Calculated properties

the reaction MoF6* → MoF5* + F* on Si-terminated Mo3Si(110) precovered with 3.0 N(CH3)2 per nm², 1.35 nm² cell | harmonic transition-state theory on RPBE//rev-vdW-DF2 (remark: the layer rearranges into a higher form than its reference, and a lower one may exist; any barrier to entering the layer is left out; may be too fast, as any rise to the separated fragments isn't counted) | log10 of the reaction probability per collision from the gas (300 °C, if the layer doesn't block it) -5.0
hydrogen interstitial (H_i) in a-In-Hf-Zn-O with In:Hf:Zn = 3:1:2 | HSE06 (remark: a learned potential made the glass; not checked against measurements) | standard deviation over sites of the lowest single-hop barrier (charge +1, the proton moves to another O) 0.24 eV
bare Al(111), O atom (in CH2O; bonded to C, and to 2 Al of the surface) of the adsorbed product of the step OMe* → H2C=O* + H* (earlier: OMe is adsorbed alone), coverage 0.91 per nm² | r²SCAN ΔSCF on r²SCAN+rVV10 geometries (remark: not checked against measurements; the product may have lower forms) | core-level O 1s binding-energy shift (relative to O bonded to H and C in gaseous MeOH, after adding the adsorbate-free surface's work function) -3.15 eV | initial-state part of the O 1s shift (relative to O bonded to H and C in gaseous MeOH, after adding the adsorbate-free surface's work function) 1.17 eV | final-state (screening) part of the O 1s shift (relative to O bonded to H and C in gaseous MeOH, after adding the adsorbate-free surface's work function) -4.32 eV
one palladium atom incorporated on the nickel sublattice of NiAl at 2.1 Å below the Al/Ni-terminated (110) face | RPBE on rescaled rev-vdW-DF2 geometries (remark: the same calculation in rev-vdW-DF2 missed its lab check on pure metals) | substitution energy (Pd taken from solid Pd, Ni returned to ferromagnetic solid Ni) -0.26 eV | segregation energy (from the like site 4.2 Å deep, negative if this site is favored) -0.06 eV
vapor-phase conversion of WH₃F₃ and SiH₄ into WH₄F₂ and SiH₃F by exchange of ligands | PW6B95-D3(BJ)//ωB97X-D3(BJ) (remark: not checked against measurements) | reaction enthalpy at 298 K -2.9 kJ/mol
thermal ALD of TiSi2 on Si/Ti-terminated C54-TiSi2(131) (axes a < b < c) from TiCpCl3, then Si2Cl6, then H2, doses: 10 Pa for 2 s then 100 Pa for 10 s then 100 Pa for 10 s, with 5 s purges | a mean-field microkinetic model on r²SCAN+rVV10//rev-vdW-DF2 (worse than guessing on published processes) (remark: this model missed its lab check; the model has no sink for the precursor's carbon, so any that stays limits growth; no growth of TiSi2, with solid TiC favoured; that may be false, as this functional puts deposition too far uphill; not yet steady) | net Si growth per cycle (400 °C) 0.090 atoms/nm² | net Ti growth per cycle (400 °C) 0.10 atoms/nm²
periodic bulk crystal of SnF₄ (I4/mmm), etch reaction SnF4(s) + 3 H(Me2amd)(g) → SnF(Me2amd)3(g) + 3 HF(g) (Me2amd = N,N'-dimethylacetamidinate) | HSE06-D3(BJ)//r²SCAN+rVV10 (remark: only r2SCAN+rVV10 has a lab check's verdict) | overall reaction energy per atom removed 1.57 eV
indium gallium zinc oxide (InGaZnO₄) (P2/m, monoclinic), N_{O}–Si_{Ga}, cations ordered, O site, first shell of 2 Ga + 2 Zn with mean distance 2.03 Å, m_tot = 0 μB at q = +2 and 1 μB at q = +1, metastable (not lowest-energy) state at q = +2 | r2SCAN (remark: one charge would lose its carrier to a band; one vibration describes it poorly; such barriers missed their lab check, and real ones can be far lower) | classical capture barrier from the configuration-coordinate curves (electron capture at charge +2) 0.07 eV | classical capture barrier from the configuration-coordinate curves (hole capture at charge +1) 1.19 eV
Si(100)-(2×1), with one OH and one H on each dimer, and every OH on the same side of the row, F atom (in F2S, which has no bond to the surface; bonded to S; one of 2 alike) of reacted SF4 (split into F2S (with no bond to the surface) and 2 × F (on Si)), coverage 0.85 per nm² | r²SCAN ΔSCF on r²SCAN+rVV10 geometries (remark: not checked against measurements; the surface is metastable, as it has a lower form; other products may be lower; less sure, as electrons probably drifted into a level that the hole pulls down; a charge-transfer final state, so the main line may lie higher) | core-level F 1s binding-energy shift (relative to F bonded to S in gaseous SF4, a mean over 4 such atoms) -2.47 eV | final-state (screening) part of the F 1s shift (relative to F bonded to S in gaseous SF4, a mean over 4 such atoms) -2.29 eV
reactant complex of the gas-phase abstraction Sc(MeCp)3 + CH3 → Sc(cyclo[C(CH2)CHCHCHCH])(MeCp)2 + CH4, multiplicity = 2 | ωB97M-V//ωB97X-D3(BJ) (remark: not checked against measurements) | enthalpy at 298 K relative to the separated reactants -16.0 kJ/mol
the gas-phase protolysis Ru(MeCp)2 + HI → Ru(MeCp)I + MeCpH, MeCpH: 1-methylcyclopentadiene | PBE0-D3(BJ)//ωB97X-D3(BJ) (remark: the same calculation in ωB97M-V missed its lab check on activation energies; the saddle lies below the separated products) | activation enthalpy at 298 K (from separated reactants, singlet path) 92.8 kJ/mol
corundum-type Ga₂O₃, As_{O}, charge state +5, As relaxed off-center, resembling an interstitial–vacancy pair | r2SCAN (remark: rough, as a distortion around the defect is nearly unstable) | on-site force constant of As (softest direction) 11.1 eV/Å² | on-site force constant of As (intermediate direction) 25.9 eV/Å² | on-site force constant of As (stiffest direction) 33.1 eV/Å²
amorphous oxide of In and Zn in the atomic ratio 1:2, Zn atom (bonded to 4 O; to 5 O without the defect; 2.42 Å from the defect) at an O vacancy (charge 0; the missing O was bonded to 3 In and 2 Zn; nearest metals Zn at 1.6 Å, In at 1.9 Å, In at 2.4 Å, Zn at 2.4 Å and In at 2.7 Å) | r2SCAN (remark: such values missed their lab check; a learned potential made the glass; includes a lasting rearrangement of the glass) | quadrupole coupling C_Q of ⁶⁷Zn 17.8 MHz | field-gradient asymmetry η 0.80
an O vacancy with added N near the interface of amorphous HfO2 on monolayer MoS2, 1.1 Å into the amorphous HfO2 from interface 1 | TASK (remark: one site in one model; one charge is only metastable; the same calculation in HSE06 missed its lab check) | transition level above valence band of monolayer MoS2 (+1/-1) 1.98 eV
amorphous Al2O3 on amorphous InGaZnO4, Ga atom (bonded to 3 O at 1.77 to 1.86 Å and 1 N at 2.10 Å; bonded to the added N; 4.2 Å into the amorphous InGaZnO4 from the interface) at an O vacancy with added N (charge +5; 3.5 Å into the amorphous InGaZnO4 from the interface) in a stack | PBEsol ΔSCF on HSE06 geometries (remark: atoms' shifts narrowly missed their lab check; one small model of the interface; includes a wider rearrangement of the stack; an unsure alignment; atoms move off their sites; the defect has rebonded away from its first site; a final state kept from drawing electrons into an empty level) | core-level Ga 2p binding-energy shift (relative to the mean line inside the amorphous InGaZnO4 without the defect) 1.07 eV | initial-state part of the Ga 2p shift (relative to the mean line inside the amorphous InGaZnO4 without the defect) 1.24 eV | final-state (screening) part of the Ga 2p shift (relative to the mean line inside the amorphous InGaZnO4 without the defect) -0.17 eV
2×1-reconstructed clean Ge(001), reaction Si3H8(g) → SiH(SiH3)2* + H* (dissociative adsorption; SiH(SiH3)2 goes to the Sn atom and H to the Ge atom) at the two atoms of one dimer (bare Ge and bare Sn), periodic surface cell, 2.56 nm² | HSE06-D3(BJ)//r²SCAN+rVV10 (remark: not checked against measurements) | adsorption energy before reaction (negative if bound) -0.94 eV | reaction energy (from the separated reactants to the product, at the best site found) -2.04 eV
amorphous oxide of Ga and Zn in the atomic ratio 5:1, O atom (bonded to 3 Ga; 3.84 Å from the defect) at an O vacancy holding two H (charge +2; as one H on metal and a hydroxyl; the missing O was bonded to 3 Ga; nearest metals Ga at 1.9 Å, Ga at 2.0 Å, Ga at 2.1 Å, Zn at 3.0 Å and Ga at 3.1 Å) | r2SCAN (remark: not checked against measurements; a learned potential made the glass; without the cell's charged background, about 0.2 eV higher per unit of positive charge; with the core hole its sign may differ) | initial-state O 1s binding-energy shift (relative to its element's mean in the defect-free film) -0.09 eV | initial-state O 1s binding-energy shift (relative to the same atom without the defect) 0.27 eV
Mo(110) (clean surface), C atom (bonded to H and 2 C, and to Mo of the surface; C-C 1.43 to 1.47 Å, C-surface Mo 2.49 Å; one of 3 alike) of intact adsorbed SiPh(OMe)3, adsorbed at an areal density of 0.65/nm² | r²SCAN on r²SCAN+rVV10 geometries | Bader charge of C (ground state) -0.26 e | Bader charge of C (with the core hole, counting its charge) -1.23 e | adsorbate's gain of Bader electrons with the core hole (which overstates the charge transfer) 0.82 | range of the initial-state C 1s shifts over the like atoms (highest less lowest) 0.13 eV
ordered Hf₀.₅Zr₀.₅O₂ (Pc, monoclinic), Al_{Zr}–Hᵢ, polar orthorhombic phase, Hf and Zr in alternate (001) planes, charge +1, spin 1/2, about C1 symmetry, nucleus: Zr with 7 O at 2.04 to 2.25 Å, 2.04 Å from the atom with the most spin | HSE06 (remark: a lower, rearranged state exists; the isotropic part is numerically unsure by about 3 MHz; the isotropic part lacks core polarization) | isotropic ⁹¹Zr hyperfine coupling a 14.2 MHz
cubic CdTe, Tiᵢ | r²SCAN+rVV10 with HSE06 band edges (remark: a lower state may be missing; spin-orbit coupling matters here, and is left out; less sure for a partly filled d or f shell) | transition level above valence band (+2/+1) 1.00 eV | transition level below conduction band (+2/+1) 0.58 eV
α-cristobalite SiO₂(101) surface with 4.9 single silanol groups per nm², band of the O-H stretch of OH bonded to Hf (the higher in wavenumber of 2 such; one mode per cell) at the reacting site after the step O-HfCl2(OH)* + H2O → O-HfCl(OH)2* + HCl (earlier: HfCl4 binds at O-H and loses Cl as HCl, then H2O replaces the grafted group's Cl with OH, releasing HCl), supercell cross-section 1.6 nm² | rev-vdW-DF2 (remark: not checked against measurements; the product may have lower forms) | infrared intensity (per cell, field normal to the surface) 80 km/mol
initially clean Ru(101̄0) with 13.1 O atoms added per nm², recoil ejection of RuO from the surface, whole-group outward normal kick of RuO (shared ligands counted), surface bonds 8 Ru-Ru + 2 Ru-O + 2 O-Ru, Ru depth 1.59 Å below the highest atom, 0.92 nm² cell at 0 K | r2SCAN | mean Bader charge of the O bonded to it (before the kick) -0.75 e | mean Bader charge of the Ru bonded to it (before the kick) 0.36 e
non-crystalline In–Ga–Zn oxide with [In]:[Ga]:[Zn] = 3:1:1, O atom (bonded to 3 In and 1 Zn; 3.71 Å from the defect) at interstitial H (charge +1; as a hydroxyl; nearest metals Ga at 2.4 Å, In at 2.6 Å, In at 2.7 Å, Zn at 2.8 Å and In at 3.0 Å) | r2SCAN (remark: such values missed their lab check; a learned potential made the glass) | quadrupole coupling C_Q of ¹⁷O 2.72 MHz | field-gradient asymmetry η 0.56
the reaction SiH3CH3* → CH3* + SiH3* on Si-terminated CoSi2(111) precovered with 3.6 CO per nm², 1.12 nm² cell | harmonic transition-state theory on r²SCAN+rVV10//rev-vdW-DF2 (remark: the same calculation in rev-vdW-DF2 missed its lab check on clean surfaces' barriers) | log10 of the forward rate constant in s⁻¹ (200 °C) -5.8 | log10 of the forward rate constant in s⁻¹ (300 °C) -2.8 | log10 of the forward rate constant in s⁻¹ (400 °C) -0.7 | log10 of the backward rate constant in s⁻¹ (300 °C, per site at unit coverages) -7.2 | log10 of the reaction probability per collision from the gas (300 °C, if the layer doesn't block it) -15.1
Pt(111) (clean surface), adsorbed product of the step TiCl3* → TiCl2* + Cl* (earlier: TiCl4 dissociates at its bond to Cl), adsorbed at an areal density of 0.94/nm² | r²SCAN on r²SCAN+rVV10 geometries (remark: the program warned about the relaxation's electronic state; the product may have lower forms) | work function with the adsorbate 5.71 eV
the reaction SiH2I2* → SiH2I* + I* on Si-terminated PtSi(011) (axes b < a < c) precovered with 5.1 F per nm², 1.58 nm² cell | RPBE//rev-vdW-DF2 (remark: the barrier may be too high, as the path starts above the reactants' lowest state; the surface itself rearranges; the layer rearranges into a higher form than its reference, and a lower one may exist; it binds differently on the clean surface) | energy of the transition state less that on the clean surface, both relative to the gas 1.34 eV
clean m-HfO₂(001), Ru atom (bonded to 4 O, and to O of the surface) of intact adsorbed RuO4, adsorbed at an areal density of 0.95/nm² | r²SCAN ΔSCF on r²SCAN+rVV10 geometries (remark: its lab check passed, but had no case like this; the surface is metastable, as it has a lower form; its calibration, in a metal, may not carry over; a bond of the surface opens; less sure, as electrons probably drifted into a level that the hole pulls down; functionals disagree widely; less sure for a transition metal in a compound) | core-level Ru 3d5/2 binding energy (from the vacuum level of the adsorbate-free surface, calibrated to one measured line) 291.34 eV
dissociation of adsorbed Rh(hfac)(CO)₂ into adsorbed Rh(CF₃C(O)CC(CF₃)O)(CO)₂ and adsorbed H on Rh(111) carrying 2.5 preadsorbed CH₃ per nm², 1.57 nm² cell, hfac: hexafluoroacetylacetonate | r²SCAN+rVV10//rev-vdW-DF2 (remark: the same calculation in rev-vdW-DF2 missed its lab check on clean surfaces' barriers; the search may have missed a lower arrangement of the layer; the slab's lower magnetic state isn't used) | activation barrier from the adsorbed reactant 1.72 eV | energy of the transition state relative to the gas-phase reactant -2.54 eV | energy of the transition state less that on the clean surface, both relative to the gas 0.23 eV
the reaction SiHI3* → SiHI2* + I* on Si-terminated HfSi(210) (axes b < c < a) | RPBE//rev-vdW-DF2 (remark: it probably has a faster way to split; further bonds break past the saddle; the top lies below the separated reactants or products) | energy of the transition state relative to the gas-phase reactant -0.99 eV
Zn2SnO4 (P4122) with F on 1.56% of the O sites (7.7×10²⁰ cm⁻³), periodic array of neutral dopants, site beside 3 Zn and 1 Sn, at the undoped r2SCAN lattice, site symmetry 1, no spin-orbit coupling | LAK on r²SCAN geometries (remark: not checked against measurements; another form is close in energy, and other methods may prefer it) | band velocity relative to the undoped band's (corrected for the array's band folding, at the Fermi surface) 0.99 | spectral weight kept by the unfolded band (at the Fermi surface) 98 % | share of the band on F (at the Fermi surface) 0.7 % | share of the band on the replaced atom before doping (at the Fermi surface) 0.8 %
germanium interstitial in amorphous AlN, ensemble mean over amorphous models, lowest-energy site in each | DD-PBE0 on r²SCAN geometries (remark: not checked against measurements; a learned potential made the glass; a charge between them is left out, as it didn't stay on the guest) | transition level above valence band (+4/+2) 0.93 eV
wurtzite ZnO (P6₃mc, hexagonal), Os_{Zn}, charge +1, spin 3/2, about Cs symmetry, nucleus: O with 4 Zn at 1.97 to 1.98 Å, 3.44 Å from the atom with the most spin | HSE06 (remark: the ground state is unsure) | isotropic ¹⁷O hyperfine coupling a -9.40 MHz | axial ¹⁷O hyperfine coupling b (A∥ = a + 2b) -1.39 MHz | quadrupole coupling eQVzz/h of ¹⁷O 0.37 MHz | field-gradient asymmetry η 0.13 | net spin on the atom (in its Voronoi cell) 0.030 electrons | net s spin on the atom (in its PAW sphere) 0.003 electrons